Calculated properties

r2SCAN gives near-interface N_O in the SiO₂/Si₃N₄ system (0.3 Å into the amorphous SiO2 from interface 2, at a site bonded to 2 Si) (remark: one site in one model; one charge is only metastable; the same calculation in HSE06 missed its lab check) a transition level above valence band of amorphous Si3N4 (+1/0) of -1.99 eV and a transition level above valence band of amorphous Si3N4 (0/-1) of -0.10 eV. r2SCAN predicts that an O atom (bonded to 2 In and 1 Ga; 3.73 Å from the defect) at interstitial H (charge -1; as a hydroxyl; nearest metals Ga at 2.2 Å, Zn at 2.3 Å, In at 2.4 Å, In at 3.0 Å and In at 3.0 Å) in amorphous In-Ga-Zn oxide (In:Ga:Zn = 2:1:1) (remark: such values missed their lab check; a learned potential made the glass; it may ionize in a larger cell; metals trap two of the electrons, and in HSE06 such forms are almost never as stable as charge +1) has a quadrupole coupling C_Q of ¹⁷O of 3.64 MHz and a field-gradient asymmetry η of 0.44. HSE06 ΔSCF on r2SCAN geometries predicts that an O atom (neighbours Zn at 1.91 Å (which has 4 O), Zn at 1.97 Å (5 O), Zn at 2.05 Å (5 O), In at 2.06 Å (5 O)) in amorphous indium gallium zinc oxide with an atomic ratio of In:Ga:Zn = 5:1:6 (defect-free, quenched sample 5) (remark: not checked against measurements; a learned potential made the glass) has a core-level O 1s binding-energy shift (relative to its element's mean in the defect-free film) of 0.16 eV. LC-ωPBE-D3(BJ)/SMD//B3LYP-D4 predicts that the aqueous cleavage of the Si-Si bond of SiH2(SiH3)-SiH3 (a cluster model of silicon) by water (1 further explicit water, in pure water, direct path with no adduct) (remark: this method missed its lab check) has a Gibbs energy of the reactant complex relative to the separated reactants (25 °C) of 19.3 kJ/mol, a Gibbs energy of the transition state relative to the separated reactants (Si-O forms, Si-Si breaks and H transfer, 25 °C) of 172.7 kJ/mol and a Gibbs energy of the product complex relative to the separated reactants (25 °C) of -32.5 kJ/mol. r2SCAN gives Ga on Zn's site next to W on In's site in InGaZnO4 (P2/m) (with its cations ordered, on the In site with 6 O neighbours at a mean 2.19 Å, net spin 1 μB at charge +3 and 2 μB at charge +2) (remark: the pair isn't bound at some charges; such values missed their lab check) a relaxation energy (charge +3, from the geometry of charge +2) of 0.85 eV, a Huang Rhys factor (charge +3, from the geometry of charge +2) of 19, an effective phonon energy (charge +3, along the +3/+2 configuration coordinate) of 39 meV, an effective phonon energy (charge +2, along the +3/+2 configuration coordinate) of 37 meV and an emission width at 0 K (hole capture at charge +2) of 0.47 eV. HSE06 gives a V_O–2H complex near the a-Al₂O₃/β-Ga₂O₃(-201) interface (0.7 Å into the amorphous Al2O3 from interface 2) (remark: one site in one model; a lower structure may be missing; the passivant doesn't stay bonded at the defect; its depth differs with its charge; not checked against measurements) a binding energy (positive if bound) relative to 2 free H atoms (Fermi level at the VBM of β-Ga2O3) of 10.72 eV and a binding energy (positive if bound) relative to 2 free H atoms (Fermi level at mid-gap of β-Ga2O3) of 6.53 eV. rev-vdW-DF2 predicts that the band of the C-C stretch of C bonded to three C and Ru (mixed with the antisymmetric deformation of CH3 bonded to C; one mode per cell) at the reacting site after the step Ru(dmbd)(CO)3 → Ru(dmbd)(CO)2* + CO* (dmbd = 2,3-dimethylbutadiene) on uncovered (110) face of tungsten (1.1 nm² cell) (remark: such values missed their lab check in r2SCAN+rVV10; the product may have lower forms) has a harmonic wavenumber of 1386 cm-1. optB86b-vdW on r2SCAN geometries gives Ga interstitial migration in molybdenum disilicide (I4/mmm) (remark: not checked against measurements; may not be converged with the cell's size) a solution energy at the highest saddle (against bulk Ga) of 5.70 eV. rev-vdW-DF2 predicts that the band of the wag of CH2 bonded to two Mo and N (mixed with the rock of CH3 bonded to N; one mode per cell) at the reacting site after the step NMe2* → MeN=CH2* + H* (earlier: NMe2 is adsorbed alone) on bare Mo(110) (1.1 nm² cell) (remark: not checked against measurements; the product may have lower forms) has an infrared intensity (per cell, field normal to the surface) of 0.0 km/mol. RPBE//rev-vdW-DF2 predicts that cleavage of SiHCl₃* into SiHCl₂* and Cl* on NiSi(111) with Ni/Si termination and 1.9 preadsorbed Cp per nm² (1.54 nm² cell) (remark: the surface itself rearranges; the layer rearranges into a higher form than its reference, and a lower one may exist; a lower path, on which other bonds change too, may exist; the saddle is mainly another motion than the bond's breaking) has a reverse activation barrier from the separately adsorbed products of 2.81 eV and an energy of the transition state relative to the gas-phase reactant of 1.69 eV. transition-state theory with Eckart tunneling on ωB97M-V//ωB97X-D3(BJ) predicts that the exchange reaction Rh(CH₂CHCH₂)(CO)₂(g) + In(CH₃)₃(g) → Rh(CH₃)(CO)₂(g) + In(CH₂CHCH₂)(CH₃)₂(g) (remark: not checked against measurements; in ωB97M-V at 300 °C it's limited by the products' separation, so only an upper bound) has a log10 of the reaction probability per collision (100 °C, high-pressure limit) of -20.7, a log10 of the reaction probability per collision (200 °C, high-pressure limit) of -16.1, a log10 of the reaction probability per collision (300 °C, high-pressure limit) of -13.1 and a log10 of the reaction probability per collision (400 °C, high-pressure limit) of -11.1. PBEsol predicts that Mo migration along the N-terminated Rh(111)/TiN(111) coincidence interface (matched at 16:13 surface cells, rotated by 13.9°, TiN strained by -0.4% and -0.4%) (remark: the same calculation in r2SCAN missed its lab check; an idealized interface) has a segregation energy from its most stable site in bulk Rh (negative if bound) of -0.72 eV. r2SCAN+rVV10 predicts that the etch step (*NH)SiF2(CH3) + HCl(g) → *NH2 + SiClF2(CH3)(g) (HCl breaking the last Si-N back bond) on single-silanol-terminated (101) surface of α-cristobalite SiO₂ with a hydroxyl density of 4.9 nm⁻² (1.63 nm² cell) has a change in the cell's outward dipole (after the step, with any gaseous product gone, from the surface before the step) of -0.08 e Å. r2SCAN predicts that platinum dialuminide (Fm-3m) (fluorite-type structure, under a constant hydrostatic pressure of 4 GPa, in tension along [100], other stresses relaxed, stress and strain counted from the hydrostatic state) (remark: past the first instability in r2SCAN) has a transverse strain (along [010], at 25% tensile strain) of -8.6 %, a transverse strain (along [010], at 27.5% tensile strain) of -9.2 %, a transverse strain (along [010], at 30% tensile strain) of -9.7 %, a transverse strain (along [010], at 32.5% tensile strain) of -10.2 %, a transverse strain (along [010], at 35% tensile strain) of -10.5 % and a transverse strain (along [010], at 37.5% tensile strain) of -11.0 %. BEEF-vdW on rev-vdW-DF2 geometries gives an ordered monolayer of the phosphonic acid C6H6F9O3P (R-PO(OH)2 → RPO3H* + ½ H2, R = 1H,1H,2H,2H-perfluorohexyl) on clean Co(0001) single-crystal surface (3.81 molecules per nm², 2 per cell) (remark: not checked against measurements) a reaction energy per molecule (from the uncoated surface and the gas, negative if favourable) of -1.67 eV and a work function of the uncoated surface of 5.14 eV. harmonic transition-state theory on r2SCAN+rVV10//rev-vdW-DF2 gives the reaction SiH2Cl2* → SiHCl2* + H* on Si-terminated Mo3Si(110) precovered with 3.7 PF3 per nm² (1.35 nm² cell) (remark: the same calculation in rev-vdW-DF2 missed its lab check on clean surfaces' barriers; the layer rearranges into a higher form than its reference, and a lower one may exist; an adsorbed state may be short-lived) a log10 of the forward rate constant in s⁻¹ (200 °C) of 12.0, a log10 of the forward rate constant in s⁻¹ (300 °C) of 12.3 and a log10 of the forward rate constant in s⁻¹ (400 °C) of 12.4. HSE06 predicts that an O atom (bonded to 2 Si at 1.64 to 1.66 Å with an angle of 163°; 3.5 Å from the defect's centre; 1.0 Å into the amorphous SiO2 from the interface at the Si face (0001) of 4H-SiC) at an O vacancy with added F (charge +1; 0.9 Å into the amorphous SiO2 from the interface at the Si face (0001) of 4H-SiC) in a stack of SiO₂/4H-SiC stack with (0001) and (000-1) interfaces (remark: one small model of the interface) has an intrinsic-atomic-orbital (IAO) charge of O (ground state) of -0.90 e. optB88-vdW//rev-vdW-DF2 gives the reaction Cu(P(CH3)3)(Cp)* + O* → Cu(cyclo[CCHCHCHCH])(P(CH3)3)* + OH* on Cu(111) (remark: the same calculation in rev-vdW-DF2 missed its lab check) an activation barrier from the separately adsorbed reactants of 0.83 eV. HSE06 on r2SCAN geometries gives a Ga atom (bonded to 4 O; 3.46 Å from the defect) at an O vacancy holding two H (charge +2; as one H on metal and a hydroxyl; the missing O was bonded to 2 Ga and 2 Zn; nearest metals Zn at 1.5 Å, Ga at 1.9 Å, Zn at 2.2 Å, Ga at 2.3 Å and Ga at 3.3 Å) in amorphous In-Ga-Zn oxide (In:Ga:Zn = 1:3:2) (remark: such values missed their lab check; a learned potential made the glass) a quadrupole coupling C_Q of ⁷¹Ga of 16.8 MHz. RPBE predicts that a lone Ta adatom at a square-microfaceted A step on Ti(0001) (remark: the same calculation in r2SCAN+rVV10 missed its lab check on metal adatoms; the adatom is metastable, as it's lower once it enters or rearranges the surface) has an adsorption energy at the step's foot, from the free atom (negative if bound) of -6.361 eV. r2SCAN+rVV10 gives the orthorhombic antipolar polymorph of ZrO₂ with Pbca symmetry (clamped to the polar phase's (101) plane at +2% biaxial strain, in its own lowest orientation) a mean Bader charge of Zr of 2.69 e and a mean Bader charge of O of -1.35 e. DD-r2SCAN predicts that La on Hf's site next to interstitial Cu in monoclinic HfO2 (P21/c) (net spin 0 μB at charge 0 and 1 μB at charge -1, in a metastable form at charge 0) (remark: one charge is never the lowest (negative U); such values missed their lab check) has a relaxation energy (charge 0, from the geometry of charge -1) of 1.35 eV, a Huang Rhys factor (charge 0, from the geometry of charge -1) of 35, an effective phonon energy (charge 0, along the 0/-1 configuration coordinate) of 34 meV and an effective phonon energy (charge -1, along the 0/-1 configuration coordinate) of 30 meV. optB86b-vdW on r2SCAN geometries predicts that Pd diffusing by the vacancy mechanism in zirconium carbide (Fm-3m) (on Zr's site, paired with a vacancy of Zr) (remark: the same calculation in r2SCAN missed its lab check; a lower path may be missing) has an activation energy of diffusion at a fixed vacancy concentration of 1.93 eV. ωB97M-V//ωB97X-D3(BJ) gives the abstraction B(CH₃)₃(g) + Br(g) → B(CH₂)(CH₃)₂(g) + HBr(g) a reaction enthalpy at 298 K of 42.5 kJ/mol, a Gibbs energy of reaction at 100 °C and 1 bar of 30.3 kJ/mol, a Gibbs energy of reaction at 200 °C and 1 bar of 26.3 kJ/mol, a Gibbs energy of reaction at 300 °C and 1 bar of 22.2 kJ/mol and a Gibbs energy of reaction at 400 °C and 1 bar of 18.0 kJ/mol.